First-principles data

Within hybrid DFT (HSE06), InLaSbN (P3m1) is found to have a calculated energy gap of 0.52 eV. Within derived from HSE06, and from the study of doping limits (r2SCAN+rVV10, against HSE06's band edges), Mg3Si2Se6 (P-31c) is found to have a Fermi energy range ΔEF between the two doping limits of 0.99 eV. Within r2SCAN+U, WSi2O6 (C2/c) is found to have a volume of 12.0 A^3/atom. TaTe2 (P-3) (no spin) was studied in r2SCAN+rVV10, where its formation enthalpy equals -0.40 eV/atom. Sr2Si3O8 (P21/c) was studied in DFT (r2SCAN), where its EST(h⁺) equals 1.29 eV, its energy of the self-trapped hole level above the valence band maximum equals 2.87 eV and its O-centered hole polaron level depth equals 2.87 eV. Within r2SCAN+rVV10, PuB2O6 (C2/c) (remark: the magnetic order is undecided) is found to have a maximum local moment m_max of 1.64 μB and a saturation magnetisation μ_0M_s of 0.21 T. Within r2SCAN+rVV10, Al4Cu4Si7Se18 (C2) is found to have a formation enthalpy of -0.56 eV/atom. WVNaRb4O4F8 (Pmm2) was studied in r2SCAN+rVV10, where its formation enthalpy equals -2.92 eV/atom. Within r2SCAN+rVV10, the (10-10) surface plane of Sn3Zn2CdN6 (P31m) is found to have a specific surface energy of 1.85 J/m2. Within DFT (r2SCAN), Ti2NiCuBa4O12 (Cm) is found to have an elastic shear modulus of 63 GPa and a Young's modulus E of 159 GPa. Within DFT (r2SCAN), Al2Cu3Y (Cmmm) is found to have a mean E_vac for a set of vacancies of 1.65 eV. Within DFT (r2SCAN), Nb4CuC3Bi (P3m1) is found to have a formation enthalpy of -0.37 eV/atom.